crystal	system	functional	remark	zinc-67 quadrupolar coupling C_Q [MHz]	EFG asymmetry parameter η
a-InGaZnO4 (cooling rate 270 K/ps)	Zn atom (neighbours O at 1.82, 1.87 and 1.99 Å; nearest metal Zn at 2.90 Å; 2.66 Å from the defect) at interstitial H (charge +1; as a hydroxyl; nearest metals Zn at 2.3 Å, In at 2.6 Å, Ga at 2.6 Å, Zn at 2.7 Å and In at 3.0 Å)	LAK on r2SCAN geometries	such values missed their lab check; a learned potential made the glass	52.8	0.66